| Crystal | Symmetry | Theory | Remark | Result |
|---|---|---|---|---|
| MnVS2 | R-3m | HSE06 | - | theoretical E$_g$ 1.78 eV |
| sodium lanthanum sulfide (NaLaS$_2$) | R3m, #160 | r2SCAN | - | electronic part of the relative permittivity at the r²SCAN level 4.75 |
| FeThI$_5$Cl | P1, #1 | r2SCAN+U | - | formation energy per atom -1.15 eV/atom |
| cesium gadolinium oxide (Cs$_5$GdO$_4$) | P4$_2$/n, #86 | PBE | - | total magnetic moment per atom 0.70 μ_B/atom |
| MgPdSi$_2$S$_6$ | C2/m, #12 | optB86b-vdW | - | theoretical E$_g$ 1.20 eV |
| LiTl2AgTe4 | I-42m | HSEsol | - | theoretical min. direct gap 0.90 eV; crystallographic density D$_x$ 7.13 g/cc; signed distance to the hull of all other phases (positive above) 119 meV per atom |
| lithium beryllium fluoride (LiBeF$_3$) | Ibam, #72 | PBE | - | V/N 12.7 A^3/atom |
| gallium chromium selenide (GaCr$_4$Se$_8$) | Imm2, #44 | PBE | - | V/N 21.9 A^3/atom |
| Ti$_2$FeNi$_2$Sn$_2$ intermetallic | I-42d, #122 | PBE | - | largest site-resolved magnetic moment 1.70 μ_B; magnetic polarization J 0.00 T; modulus of the electron spin polarization P(E$_F$) 0.0 %; lowest energy among non-FM spin configurations, referenced to FM -18 meV per magnetic atom |
| Fe2CoSn3 | Cmmm | r2SCAN | - | theoretical E$_g$ 0.00 eV |
| La$_2$RhSn$_4$ intermetallic | Amm2, #38 | the RPA on formation and cohesion (on PBEsol's orbitals) | from white Sn | E$_f$ (RPA) -0.79 eV/atom |
| Ba$_2$TeCl$_3$ | P-1, #2 | r2SCAN+rVV10 | - | formation energy per atom -2.56 eV/atom |